DFT results

formula, symmetry, case, method, result, experimental value
silver(II) chloride, No. 141, "double counting: following, kelvin: 600", "r²SCAN+DMFT at 600 K, paramagnetic", paramagnet's gap by DMFT 0.0 eV; mass enhancement by DMFT 1.03, -
chromium(II) telluride, No. 166, "double counting: fixed, kelvin: 600", "r²SCAN+DMFT at 600 K with a fixed double counting, paramagnetic", paramagnet's gap by DMFT 0.0 eV; paramagnet's largest lasting local moment along one axis by DMFT 4.10 μB; largest instantaneous local moment along one axis by DMFT 4.21 μB, "CrTe (B8_1 (NiAs type), P63/mmc): band gap 0 eV (metallic, no gap)"